- InGaZnO4 (IGZO) (P2/m), N substituting for O, cation-ordered cell, O site with 3 In + 1 Zn neighbours and average bond length 2.12 Å, M = 0 μB at charge +5, M = 1 μB at charge +4: HSE06 (remark: it has rearranged away from the named sites; an unsure charge correction) total mass-weighted distortion ΔQ (+5/+4) 3.57 amu^½ Å, maximum atomic displacement between charge states +5 and +4 0.16 Å
- reaction Me-amd* → CH3NC(CH2)NCH3* + H* on Si-terminated CoSi2(111), Me-amd: N,N'-dimethylacetamidinate: harmonic transition-state theory on rev-vdW-DF2 (remark: this method missed its lab check on barriers) log10(kf/s⁻¹) at 200 °C 4.7, log10(kf/s⁻¹) at 300 °C 6.0, log10(kf/s⁻¹) at 400 °C 6.9, log10 of the backward rate constant in site⁻¹ s⁻¹ at 300 °C and unit coverages 7.7
- (001) face of bare monoclinic WO3, ordered monolayer of the carboxylic acid C13H26O2 (R-COOH → RCOO* + H*, R = dodecyl, H* on a surface anion): r2SCAN+rVV10 on rev-vdW-DF2 geometries (remark: this kind of calculation missed its lab check; at one density or more, protons moved, so the layer isn't quite the equation's product) energetically most favourable coverage on a per-molecule basis, of 1.84 and 3.69 3.69 molecules/nm²
- Al_N in TiN(111)/o-Hf0.5Zr0.5O2/TiN(111) (O excess of 5.6 nm⁻²), at interface 1 in the electrode's terminating plane, bound to 6 Ti, defect density 6.3×10¹³ per cm²: LAK (remark: one site in one model; the defect moves or rebonds away from this site; the oxide holds a little charge at the Fermi level; only its sign was checked against measurements) change in electron barrier height, ΔΦB,n (positive = higher EWF) 0.04 eV